Compound & Case & Functional & Remark & Result \\
\hline
GaN & Ga vacancy neighboring B replacing Ga (VGa–BGa), charge -1, spin 1, about C1 symmetry, nucleus: N with 3 Ga at 1.92 to 1.93 Å, 3.63 Å from the atom with the most spin & HSE06 & - & isotropic ¹⁴N hyperfine coupling a 18.6 MHz; axial ¹⁴N hyperfine coupling b (A∥ = a + 2b) 19.1 MHz; quadrupole coupling eQVzz/h of ¹⁴N 4.07 MHz; field-gradient asymmetry η 0.02; net spin on the atom (in its Voronoi cell) 0.840 electrons; net s spin on the atom (in its PAW sphere) 0.024 electrons \\
amorphous phase of In-Ga-Zn-O with 3:2:1 cation stoichiometry & Ga atom (bonded to 4 O at 1.79 to 1.86 Å), defect-free, quenched sample 2 & r2SCAN & such values missed their lab check; a learned potential made the glass; the sign means little, as η is near 1 & quadrupole coupling C_Q of ⁷¹Ga 13.5 MHz; field-gradient asymmetry η 0.96 \\
α-cristobalite SiO$_2$(101) with 4.9 Q³ silanols/nm² & Hf atom (in Cl2H2HfN; bonded to N and 2 Cl, and to 2 O of the surface) of the adsorbed product of the step O-HfCl3* + NH3 → O-HfCl2(NH2)* + HCl (earlier: HfCl4 binds at O-H and loses Cl as HCl), coverage 0.61 per nm² & HSE06 ΔSCF on r2SCAN+rVV10 geometries & not checked against measurements; the product may have lower forms; less sure for a transition metal in a compound & core-level Hf 4f7/2 binding-energy shift (relative to Hf bonded to 4 Cl in gaseous HfCl4) -1.28 eV \\
gaseous SiMe2(OtBu) & name: (tert-butoxo)dimethylsilicon & binary-encounter-Bethe (BEB) theory on Hartree-Fock orbitals with an ωB97M-V threshold & not checked against measurements & electron-impact ionization rate coefficient (Maxwellian electrons, kT = 2 eV) 7.8e-16 m³/s; electron-impact ionization rate coefficient (Maxwellian electrons, kT = 3 eV) 4.5e-15 m³/s; electron-impact ionization rate coefficient (Maxwellian electrons, kT = 5 eV) 2.6e-14 m³/s; electron-impact ionization rate coefficient (Maxwellian electrons, kT = 10 eV) 1.4e-13 m³/s \\
Zn in place of one Ta atom 4.6 Å below the Ta(110) surface & - & rev-vdW-DF2 & this method missed its lab check on pure metals & substitution energy (Zn taken from solid Zn, Ta returned to solid Ta) 0.37 eV \\
MoF$_5$(ads) → MoF$_4$(ads) + F(ads) on Mo(110) at a B precoverage of 23.2 nm⁻² & 1.12 nm² cell & r2SCAN+rVV10//rev-vdW-DF2 & the same calculation in rev-vdW-DF2 missed its lab check on clean surfaces' barriers; a ligand has nearly left the adsorbed molecule; the saddle has no imaginary mode on a rigid slab & activation barrier from the adsorbed reactant 0.11 eV \\
Si–O bond cleavage in Si(OH)F$_2$-OSiH$_3$ (SiO$_2$ cluster model) by OH⁻ and N(CH$_3$)$_4$⁺ in aqueous solution & 3 further explicit waters, etchant at 1 mol/L, its parts already together, an alternative to the lowest path found, associative path & ωB97M-V/C-PCM//B3LYP-D4 & this method missed its lab check & Gibbs energy barrier at 25 °C (largest rise from the reactants or any minimum reached first) 59.4 kJ/mol \\
single gas-phase pair of neutral Pd and Au atoms & lowest electronic state found, head-on collision, by centre-of-mass energy & scalar-relativistic ωB97M-V & not checked against measurements & distance of closest approach (at 1 eV) 2.039 Å; distance of closest approach (at 3 eV) 1.928 Å; distance of closest approach (at 10 eV) 1.736 Å; distance of closest approach (at 30 eV) 1.510 Å; distance of closest approach (at 100 eV) 1.236 Å; distance of closest approach (at 300 eV) 0.985 Å \\
bare TiN(100) & ordered monolayer of the thiol C11H24OS (R-SH → RS* + ½ H2, R = 11-hydroxyundecyl), 4.48 molecules per nm², 2 per cell & rev-vdW-DF2 & this kind of calculation missed its lab check; such tilts were far too large & mean tilt of the tails from the surface normal 40 degrees \\
gaseous GeHMe3 & name: trimethylgermane & binary-encounter-Bethe (BEB) theory on Hartree-Fock orbitals with an ωB97M-V threshold & not checked against measurements & peak total electron-impact ionization cross section 12.9 Å²; electron energy at the peak of the ionization cross section 68 eV \\
monoclinic ZrO$_2$ & Zr vacancy, charge -4, no free-carrier scattering, 1e20 defects/cm³, averaged over directions & PBEsol (partly with r2SCAN force constants) + T-matrix and Boltzmann transport & the same calculation in r2SCAN missed its lab check on dopants that give free carriers; the defect's scattering is probably a little low; the change in the bonds probably reaches beyond the atoms calculated; the host's anharmonic force constants fit less well than usual; a lower structure may have been missed; this charge state may not be the stable one & lattice thermal conductivity at 300 K (free paths limited by boundaries to 20 nm) 3.93 W/(m K); lattice thermal conductivity at 300 K (free paths limited by boundaries to 100 nm) 5.11 W/(m K); lattice thermal conductivity at 300 K (free paths limited by boundaries to 1000 nm) 6.40 W/(m K) \\
intermediate in the aqueous cleavage of the Si-N bond of Si(OH)3-NH2 (a cluster model of silicon nitride) by acid hydrolysis with H3O⁺ & 2 further explicit waters, etchant at 1 mol/L, associative path; at this point: adduct & ωB97M-V/SMD//B3LYP-D4 & - & Si-N Wiberg bond order (bond to the leaving group) 0.45; intrinsic atomic orbital charge on the central Si 1.88 e; intrinsic atomic orbital charge on the leaving N -0.77 e \\